First-principles data

Compound, Space group, Case, Functional, Remark, top zone-centre optical mode [cm-1]
ordered GeS0.2Se0.4Te0.4, R3m, +1% isotropic strain within the (0001) plane, PET-OMat-S (machine-learned potential), without LO-TO splitting, 230
Ag3GaLa, Cm, -, PBEsol, without LO-TO splitting, 221
CN2Ru3, Amm2, lattice fixed to that of Ta3CN2, HSE06, without LO-TO splitting, 701
Fe2O5, C2/m, lattice fixed to that of Ru2O5, PBEsol, without LO-TO splitting, 645
In3N7Sc4, Immm, -, PBEsol, without LO-TO splitting, 622
VPtGe, P21/m, +1.5% biaxial strain in the (100) plane, PET-OMat-S (machine-learned potential), without LO-TO splitting, 278
ordered MgTe0.75Se0.25, Amm2, -, r2SCAN, without LO-TO splitting, 290
K2NiF4-type barium orthostannate, -, -, HSE06, without LO-TO splitting, 607